{"formula": "Al₂BPAs₂", "sg": "No. 156", "case": "+1% biaxial strain in the (0001) plane, other dimensions held", "xc": "MACE-MPA-0 (machine-learned potential)", "energy relative to the unstrained cell [meV/atom]": 2.066, "mean in-plane stress, positive in tension [GPa]": 1.674}
{"formula": "BiSAt", "sg": "P21/m", "case": "+4.5% uniaxial strain along [100], other dimensions held", "xc": "r²SCAN+D3(BJ)", "energy relative to the unstrained cell [meV/atom]": 3.231, "uniaxial stress, positive in tension [GPa]": 0.577}
{"formula": "CuAgIn₂Se₂Te₂", "sg": "No. 1", "case": "+0.75% shear strain between [010] and [100]", "xc": "r2SCAN", "energy relative to the unstrained cell [meV/atom]": 0.127, "shear stress [GPa]": 0.187}
{"formula": "ferroelectric LiNbO₃", "case": "+1% biaxial strain in the (0001) plane", "xc": "r2SCAN", "energy relative to the unstrained cell [meV/atom]": 1.479, "mean in-plane stress, positive in tension [GPa]": 2.197}
{"formula": "La₂O₂Se", "sg": "No. 139", "case": "+1% biaxial strain in the (001) plane, other dimensions held", "xc": "r2SCAN", "energy relative to the unstrained cell [meV/atom]": 2.378, "mean in-plane stress, positive in tension [GPa]": 1.989}
{"formula": "CrB-type VB", "case": "+2.4% biaxial strain in the (100) plane", "xc": "PET-OMAD-S (machine-learned potential)", "energy relative to the unstrained cell [meV/atom]": 18.10, "mean in-plane stress, positive in tension [GPa]": 13.09}
{"formula": "Pb₃Sn₃S₂Se₄", "sg": "No. 164", "case": "+1.5% uniaxial strain along [1-100]", "xc": "SG4", "energy relative to the unstrained cell [meV/atom]": 1.004, "uniaxial stress, positive in tension [GPa]": 0.843}
{"formula": "GeS₂", "sg": "No. 122", "case": "+2.4% biaxial strain in the (110) plane", "xc": "AM05", "energy relative to the unstrained cell [meV/atom]": 3.295, "mean in-plane stress, positive in tension [GPa]": 0.894}
{"formula": "TiAl3-type NbGa₃", "case": "+1.6% uniaxial strain along [001]", "xc": "PET-OMat-S (machine-learned potential)", "energy relative to the unstrained cell [meV/atom]": 2.934, "uniaxial stress, positive in tension [GPa]": 3.569}
{"formula": "Zr₂N₂O", "sg": "No. 139", "case": "+0.8% biaxial strain in the (001) plane", "xc": "SevenNet-l3i5 (machine-learned potential)", "energy relative to the unstrained cell [meV/atom]": 1.126, "mean in-plane stress, positive in tension [GPa]": 1.233}
{"formula": "IrPt₄", "sg": "No. 87", "case": "-2% uniaxial strain along [110]", "xc": "MACE-MPA-0 (machine-learned potential)", "energy relative to the unstrained cell [meV/atom]": 3.984, "uniaxial stress, positive in tension [GPa]": -4.212}
{"formula": "Sn₂PbGeSe₂Te₂", "sg": "No. 6", "case": "-0.8% biaxial strain in the (001) plane", "xc": "LDA", "energy relative to the unstrained cell [meV/atom]": 0.933, "mean in-plane stress, positive in tension [GPa]": -0.684}
{"formula": "ordered Ga₀.₅Al₀.₅P", "sg": "No. 115", "case": "+0.5% biaxial strain in the (001) plane", "xc": "GFN1-xTB (tight binding)", "energy relative to the unstrained cell [meV/atom]": 0.361, "mean in-plane stress, positive in tension [GPa]": 0.521}
{"formula": "Li₃AgCl₄", "sg": "No. 160", "case": "+2% biaxial strain in the (0001) plane", "xc": "SevenNet-l3i5 (machine-learned potential)", "energy relative to the unstrained cell [meV/atom]": 1.939, "mean in-plane stress, positive in tension [GPa]": 0.682}
{"formula": "ordered Mg₀.₅Cd₀.₅SiAs₂", "sg": "No. 82", "case": "-1.2% uniaxial strain along [110]", "xc": "PBEsol", "energy relative to the unstrained cell [meV/atom]": 0.802, "uniaxial stress, positive in tension [GPa]": -0.917}
{"formula": "SrOs₂O₆", "sg": "No. 162", "case": "+1.5% biaxial strain in the (0001) plane", "xc": "PBEsol", "energy relative to the unstrained cell [meV/atom]": 5.395, "mean in-plane stress, positive in tension [GPa]": 4.193}